Calculated properties

[r2SCAN+rVV10] one Pt atom on substrate-free graphene with a V6 hole (one C6 ring removed) and one H attached to each of its 6 rim atoms, at the site where it adsorbs: Bader effective charge of Pt, positive for electron loss = -0.02 e, Hirshfeld atomic spin moment, Pt = 0.00 μB, total magnetic moment = 0 μB, minimum Pt–C separation = 2.02 Å
[ωB97M-V//ωB97X-D3(BJ)] the gas-phase dissociative electron attachment e⁻ + TaF5(CO) → TaF5⁻ + CO (remark: not checked against measurements): thermochemical threshold at 0 K = -0.81 eV
[DD-RSH-CAM] 4H-SiC in P63mc, Zn on C's site, on the 2b site with 4 Si neighbours at a mean 1.88 Å (remark: a further charge may be stable): most positive thermodynamically stable charge state = 4 e, lower limit of the stable charge states = -2 e
[ωB97M-V/SMD//B3LYP-D4] second transition state in the aqueous cleavage of the Si-O bond of Si(OSiH3)2F-OSiH3 (a cluster model of SiO2) by OH⁻ with N(CH3)4⁺, 3 further explicit waters, etchant at 1 mol/L, its parts already together, associative path; at this point: Si-O breaks: Wiberg bond index of the Si–O bond to the leaving group = 0.19, central Si atomic charge (IAO) = 1.93 e, IAO charge q(O) of the leaving atom = -1.03 e